DFT results

At the r2SCAN level, yttrium scandium oxide (Y6Sc2O) (Fm-3m) shows a volume of 27.2 Å³/atom. At the PBEsol level, BaLaTi2C5 (P4/mmm) shows a volume of 15.3 Å³/atom. At the SevenNet-l3i5 (machine-learned potential) level, the Ti-Cu compound TiCu7 (P-6m2) shows a volume of 12.4 Å³/atom. At the HSE06+D3 level, NOCl (Tilden's reagent) (Pnma) (at 1 GPa) shows a volume of 17.7 Å³/atom. At the PBEsol level, ZnSiP2 (zinc silicon diphosphide) (Pna21) shows a volume of 18.8 Å³/atom. According to PBEsol, Ge4SSeTe2 (R3m) (R3m order with 20% unlike pairs) has a volume of 23.3 Å³/atom. According to SOGGA, the Ca-Pt-In-Sn compound CaPt4In2Sn (R-3m) has a volume of 18.0 Å³/atom. At the r2SCAN level, Nb2GaC (niobium gallium carbide) (R3m) shows a volume of 14.4 Å³/atom. According to PET-OMat-S (machine-learned potential), the Mg-Co-Pb compound MgCoPb (P4/nmm) has a volume of 19.6 Å³/atom. According to PET-OMAD-S (machine-learned potential), CuAuInAlTe4 (I-4) (-1.6% biaxial strain in the (110) plane) has a volume of 29.2 Å³/atom. According to r2SCAN, Au8Zn2Al (C2/m) (-2% biaxial strain in the (100) plane) has a volume of 16.7 Å³/atom. According to PET-OMAD-S (machine-learned potential), MgAg2GeTe4 (Ama2) has a volume of 31.2 Å³/atom. According to PET-OMat-S (machine-learned potential), Fe6CoSi7 (P4/mmm) has a volume of 10.5 Å³/atom. At the MACE-MPA-0 (machine-learned potential) level, the Mn-Cr-Al compound MnCrAl6 (P4/mmm) shows a volume of 14.0 Å³/atom. According to PBEsol, D019 Ti3Sn (P63/mmc) (-1% biaxial strain in the (0001) plane) has a volume of 17.1 Å³/atom. At the PBEsol+D3(BJ)-ATM level, the Sc-Pd-Zn-Ga compound Sc3Pd2Zn3Ga (P-6) shows a volume of 16.2 Å³/atom.